First-principles data

At the derived from G₀W₀@r²SCAN level, AlSbO3 in No. 148 shows a bandgap calculated with G0W0 of 4.98 eV.
At the DFT (r2SCAN) level, LiCa2CuP2 in Pnma shows a volume per atom of 18.8 Å³ per atom.
According to DFT (r2SCAN), HgRuCsAs in No. 129 has an electron-phonon resistivity at 300 K of 45.5 uOhm cm.
According to DFT (r2SCAN), Pt3Li3H4 in No. 10 has a volume per atom of 9.3 Å³ per atom.